DFT results

r2SCAN on HSE06 geometries predicts that a C interstitial defect in quartz (silicon dioxide) [#154] (charge +1, spin 1/2, about C1 symmetry, nucleus: O with 2 Si at 1.58 to 1.64 Å, 3.87 Å from the atom with the most spin) (remark: a lower, rearranged state exists; in a test radical the isotropic part was over 25% off the all-electron value) has an isotropic ¹⁷O hyperfine coupling a of -13.3 MHz and an axial ¹⁷O hyperfine coupling b (A∥ = a + 2b) of -5.18 MHz. PBEsol on HSE06 geometries gives a C substitutional on O adjacent to an O monovacancy in monoclinic hafnium dioxide (charge +1, spin 1/2, on the O site with 4 Hf at a mean 2.20 Å and the O site with 3 Hf at a mean 2.08 Å, about C1 symmetry, nucleus: O with 4 Hf at 2.14 to 2.26 Å, 2.59 Å from the atom with the most spin) (remark: this charge is never the stable one) an isotropic ¹⁷O hyperfine coupling a of -23.3 MHz, an axial ¹⁷O hyperfine coupling b (A∥ = a + 2b) of -10.9 MHz, a quadrupole coupling eQVzz/h of ¹⁷O of 0.92 MHz and a net spin on the atom (in its Voronoi cell) of 0.074 electrons. DD-PBE0 on HSE06 geometries gives a C substitutional on Al adjacent to an Al monovacancy in α-aluminium oxide [#167] (charge +3, spin 5/2, about C1 symmetry, nucleus: O with 4 Al at 1.87 to 1.98 Å, 4.9 Å from the atom with the most spin, mean of 2 alike) an isotropic ¹⁷O hyperfine coupling a of -6.07 MHz, an axial ¹⁷O hyperfine coupling b (A∥ = a + 2b) of -4.56 MHz, a quadrupole coupling eQVzz/h of ¹⁷O of 3.13 MHz and a net spin on the atom (in its Voronoi cell) of 0.129 electrons. r2SCAN on HSE06 geometries predicts that Au on Zn's site in wurtzite ZnO [P63mc] (charge +2, spin 1/2, about Cs symmetry, nucleus: O with 3 Zn at 1.95 to 2.06 Å and 1 Au at 2.01 Å, 3.48 Å from the atom with the most spin, mean of 2 alike) (remark: in a test radical the isotropic part was over 25% off the all-electron value) has an isotropic ¹⁷O hyperfine coupling a of -6.75 MHz and an axial ¹⁷O hyperfine coupling b (A∥ = a + 2b) of -8.78 MHz. PBEsol on HSE06 geometries predicts that a P substitutional on O in monoclinic gallia (charge 0, spin 1/2, on the O site with 3 Ga at a mean 1.91 Å, about Cs symmetry, nucleus: O with 3 Ga at 1.85 to 1.95 Å, 2.83 Å from the atom with the most spin, mean of 2 alike) (remark: this charge is never the stable one) has an isotropic ¹⁷O hyperfine coupling a of -31.6 MHz, an axial ¹⁷O hyperfine coupling b (A∥ = a + 2b) of -9.82 MHz, a quadrupole coupling eQVzz/h of ¹⁷O of 5.03 MHz and a net spin on the atom (in its Voronoi cell) of 0.067 electrons. r2SCAN on HSE06 geometries gives a Li substitutional on Zn in monoclinic IGZO [#10] (Ga and Zn ordered in rows, charge +1, spin 1, about C1 symmetry, nucleus: O with 1 Li at 1.95 Å and 3 In at 2.14 to 2.16 Å, 2.83 Å from the atom with the most spin) (remark: in a test radical the isotropic part was over 25% off the all-electron value) an isotropic ¹⁷O hyperfine coupling a of -7.80 MHz and an axial ¹⁷O hyperfine coupling b (A∥ = a + 2b) of 4.84 MHz. DD-PBE0 on HSE06 geometries gives a Ti monovacancy in anatase titania (charge -1, spin 1/2, about Cs symmetry, nucleus: O with 1 O at 1.31 Å and 2 Ti at 2.01 to 2.23 Å, 1.31 Å from the atom with the most spin) (remark: this charge is never the stable one; the state is in doubt) an isotropic ¹⁷O hyperfine coupling a of -32.8 MHz, an axial ¹⁷O hyperfine coupling b (A∥ = a + 2b) of -75.3 MHz, a quadrupole coupling eQVzz/h of ¹⁷O of -12.7 MHz and a net spin on the atom (in its Voronoi cell) of 0.423 electrons.